First-principles data

HSE run on AlRh3Zn2 [Cmmm, No. 65], (010) facet, slab thickness = 18.9 Å (remark: doubtful: it includes the strain energy of another functional's geometry) finished: surface energy = 2.13 J/m2
rMS-RPBEl run on MoRu2 [P63/mmc, No. 194], (0001) facet, slab thickness = 19.6 Å finished: density of states within about 0.2 eV of the Fermi level = 1.023 states/eV per atom
GGA-PBEsol run on InTi5 [Cmmm, No. 65], (010) facet, slab thickness = 12.5 Å finished: density of states within about 0.2 eV of the Fermi level = 1.645 states/eV per atom
HSE run on Nb5Se4 [I4/m, No. 87], Ce substitutional on Nb (12-fold site), 1/15 substitution finished: density of states within about 0.4 eV of the Fermi level = 0.446 states/eV per atom
r²SCAN+SOC run on Ge11Sn [R3, No. 146], Si substitutional on Sn, 1/4 substitution (remark: doubtful: it includes the strain energy of another functional's geometry) finished: substitution energy = -0.14 eV
optB86b-vdW run on L12 Pt3Ti finished: density of states within about 0.4 eV of the Fermi level = 0.823 states/eV per atom
DD-r²SCANH run on SSe2Zn3 [Cm, No. 8], neutral antisite S on the Se sublattice (site 3 of 4), 36-site supercell finished: computed widest gap near the Fermi level = 3.070 eV, computed gap between filled and empty levels = 3.070 eV
GGA-PBEsol run on CoCrMn2 [P4/mmm, No. 123], (110) facet, slab thickness = 4.0 Å (remark: doubtful) finished: magnetic moment = 1.09 μB/atom
PET-OMat-S (machine-learned potential) run on ordered Hf0.5Ti0.5Zn [P4/mmm, No. 123], Nb substitutional on Ti, 1/8 substitution finished: substitution energy = 0.54 eV
r²SCAN+D3(BJ) run on CdMgTe4Zn2 [R3m, No. 160], neutral antisite Cd on the Zn sublattice (site 1 of 2), 32-atom supercell, referenced to the pure elements (remark: doubtful: it includes the strain energy of another functional's geometry) finished: formation energy = -0.09 eV
r²SCAN+rVV10 run on CrNiF6 [R-3], O substituting for F, 1 in 24 finished: net spin moment of the cell = 1 μB, largest spin moment on one atom = 1.821 μB
mBEEF run on aluminum(III) oxide [P21/c, No. 14], (010) facet, slab thickness = 18.0 Å finished: computed band gap = 4.04 eV [observed: bulk Al2O3 (phase not stated): band gap = 8.8 eV (direct)]
r²SCAN+SOC run on GaNSc2Zr [P4/mmm, No. 123], neutral native Sc interstitial, 40-atom supercell, referenced to the pure elements (remark: doubtful: it includes the strain energy of another functional's geometry) finished: formation energy = 4.65 eV
r²SCAN run on InNb8 [I4/mmm, No. 139], (100) facet, slab thickness = 9.8 Å finished: mean distance to the nearest neighbour = 2.738 Å, distance between the film's outermost nuclei = 8.176 Å, shortest distance between two atoms = 2.628 Å
PBEsol+SOC run on Cu2PuSi2 [I4/mmm, No. 139], (100) facet, slab thickness = 3.9 Å (remark: not the ground state) finished: work function = 4.11 eV
HSE06+D3(BJ) run on Hf4SSe3Te4 [Pm, No. 6], neutral antisite S on the Te sublattice (site 4 of 4), 24-site supercell finished: computed widest gap near the Fermi level = 0.273 eV, computed gap between filled and empty levels = 0.273 eV
BLYP run on yttrium orthoniobate [P2/c, No. 13] (remark: doubtful: it includes the strain energy of another functional's geometry) finished: formation energy = -3.33 eV/atom
HSE run on ordered BaGa0.5Al0.5 [R3m, No. 160], neutral Al vacancy defect, 28-site supercell finished: density of states within about 0.4 eV of the Fermi level = 0.706 states/eV per atom
HSE run on ordered Hf0.25Zr0.75O2 [Pm, No. 6] finished: median energy of the optical transitions = 9.603 eV
HISS+SOC run on IO6RhSr [P312, No. 149] (remark: doubtful) finished: hole mass (harmonic mean over directions) = 4.249 m_e
LDA run on NbRh3 [Pm-3m], (311) surface, 5.8 Å film finished: density of states within about 0.2 eV of the Fermi level = 1.088 states/eV per atom
HSE run on SnGe2Si4 [Imm2] finished: computed widest gap near the Fermi level = 0.590 eV, computed gap between filled and empty levels = 0.590 eV
GGA-PBEsol run on PbSSn4Te4 [I4/mmm, No. 139] finished: computed band gap = 0.00 eV
HSE run on L12 ZnPt3 [Pm-3m] finished: Poisson's ratio (Hill average) = 0.345, longitudinal speed of sound in a polycrystal = 4.319 km/s, transverse speed of sound in a polycrystal = 2.103 km/s, elastic Debye temperature = 287.0 K
LDA run on CaYAgS3 [P21/m], (100) surface, 21.9 Å film finished: electron affinity = 4.89 eV
GGA-PBEsol run on Al2Ru3TaTi4 [P4mm, No. 99] finished: formation energy = -0.48 eV/atom
HSE run on CdZn3Se2Te2 [R3m], (11-20) surface, 10.5 Å film finished: mean distance to the nearest neighbour = 2.525 Å, distance between the film's outermost nuclei = 9.128 Å, shortest distance between two atoms = 2.388 Å
LDA run on BrClCo2Te2 [Pmm2, No. 25] finished: volume = 20.6 Å³/atom
HSE12 run on copper(II) tetracyanidoborate, 2D slab finished: computed widest gap near the Fermi level = 5.655 eV, computed gap between filled and empty levels = 5.655 eV, largest spin moment on one atom = 0.835 μB
LDA run on ordered ScSe0.8S0.2 [I4/m, No. 87], neutral Sc vacancy defect (next to 2 S and 4 Se), 30-site supercell (remark: doubtful: the average over energy may be far from the value at the Fermi level itself, and can even change the other way) finished: density of states within about 0.4 eV of the Fermi level = 0.534 states/eV per atom
GGA-PBEsol run on Cs2Zn2STe2 [C2/m], (110) surface, 12.4 Å film finished: computed band gap = 2.13 eV
HSE run on AgCd2Cu3S4Si2Te4 [C2, No. 5] finished: density = 5.178 g/cm³, mean distance to the nearest neighbour = 2.373 Å, lattice constant a = 8.433 Å, lattice constant b = 11.25 Å, lattice constant c = 8.237 Å, β of the conventional cell = 90.74 °